TiTaAl₂ [C2/m, monoclinic], +0.75% axial strain in the [010] direction by DFT-LDA => volume 16 Å³ per atom
ZrGe₂SiO₈ [P2/m, monoclinic] by rigid-ion Morse (force field) => volume 10 Å³ per atom
Sr₂AlBiO₆ [P4/mmm, tetragonal], at the lattice parameters of Sr₂AlTaO₆ by GGA-PBE (remark: doubtful) => density of states within about 0.2 eV of the Fermi level 0.090 states/eV per atom
AlAs, +0.75% axial strain in the [111] direction by RPBE (remark: doubtful: the result may have an error that comes from the set-up or the analysis) => mean electron effective mass 0.33 electron masses [measured: unstrained AlAs (F-43m): electron mass 0.71 m_e (density-of-states, X minimum)]
Ge₃N₂O₃ [Cmc2₁, orthorhombic] by SCAN (remark: doubtful: it includes the strain energy of another functional's geometry) => formation energy -0.9 eV per atom
ZrNbF6 [Fm-3m], -3% biaxial strain in the (001) plane by GGA-PBE => volume 17 Å³ per atom
zinc-blende CdS [F-43m], -1% biaxial strain in the (110) plane by GGA-PBEsol => energy relative to the unstrained cell 1.635 meV/atom, mean in-plane stress, positive in tension -0.888 GPa
BaCO₃ [P6₃/mmc, hexagonal] by SCAN (remark: doubtful: it includes the strain energy of another functional's geometry) => formation energy -2.4 eV per atom [measured: BaCO3 (Pnma): formation enthalpy -1216 kJ/mol, or -2.521 eV/atom (298 K)]
Zr2Br3Cl5 [P1], -1% biaxial strain in the (001) plane by HSE06 hybrid DFT => calculated band gap 4.2 eV
HfTaMo₂ [P4/mmm, tetragonal] by GGA-PBEsol => formation energy -0.1 eV per atom
ordered Hf₀.₇₅Zr₀.₂₅O₂ [P1, triclinic], +2.25% shear, axes [010] and [001] by SevenNet-0 (machine-learned potential) => energy relative to the unstrained cell 1.583 meV/atom, shear stress 1.909 GPa
Si6C4SnGe [P1] by PET-OMat-S (machine-learned potential) => shear modulus (Hill average) 82.69 GPa, Young's modulus (Hill average) 205.5 GPa, Poisson's ratio (Hill average) 0.243, longitudinal speed of sound in a polycrystal 7.732 km/s, transverse speed of sound in a polycrystal 4.508 km/s, elastic Debye temperature 619.6 K
β-Li₃PO₄, +0.8% axial strain in the [001] direction by rSCAN => mean electron effective mass 0.60 electron masses
pyrite-type GeO₂, under 6 GPa pressure by GGA-PBEsol => lowest optical phonon at the zone centre (negative if imaginary) 180.8 cm⁻¹
ordered Sn₀.₅Ge₀.₅P [I-42d, tetragonal] by PET-MAD-S 1.6 (machine-learned potential) => elastic constant C11 91.27 GPa, elastic constant C12 51.28 GPa, elastic constant C13 24.17 GPa, elastic constant C33 46.74 GPa, elastic constant C44 18.43 GPa
ordered Hf₀.₅Zr₀.₅N [P-6m2, hexagonal], biaxial ε_∥ = +1.5%, (11-20) plane by GGA-PBE (remark: doubtful) => mean Fermi velocity 4.583 10⁵ m/s